DFT results

According to PBEsol, HgCdSSe (P3m1, trigonal) (+0.8% uniaxial deformation along [0001]) has an average Poisson strain of -0.254 %.
According to PBEsol, CdZnBe2O4 (Pm, monoclinic) (-1% uniaxial deformation along [100]) has a unit-cell parameter a of 4.662 angstrom, a unit-cell parameter b of 2.935 angstrom, a c-axis length of 5.680 angstrom, a mass density of 5.551 g/cc, a ⟨dNN⟩ of 1.745 angstrom and a shortest Be–X distance (X in the first shell) of 1.573 angstrom.
According to PET-OMat-S (machine-learned potential), ZnMgSe2 (Imma, orthorhombic) has a heat of formation of -0.80 eV atom⁻¹.
According to MACE-MPA-0 (machine-learned potential), rutile NiF2 (ε_biax = +1.6% in the (001) plane, all other strains zero) (remark: without LO-TO splitting) has a highest Γ-point phonon frequency of 452 cm-1.
At the PET-OMAD-S (machine-learned potential) level, Zr2SrBaO6 (P4/mmm, tetragonal) shows an atomic volume of 14.3 Å³/atom.
At the GFN1-xTB (tight binding) level, wurtzite GaAs (P63mc) (+1.2% uniaxial strain along [0001]) shows an energy difference ΔE with respect to the unstrained lattice of 1.153 meV/atom and a σ (uniaxial, tension positive) of 1.261 GPa.
According to PBE+D3(BJ), CrO3 (Ama2, orthorhombic) (remark: doubtful) has an average electron effective mass of 6.65 m_0.
At the r2SCAN+rVV10 level, SnPBr (P3m1) (at 0.5 GPa) shows a theoretical band-gap energy of 0.80 eV.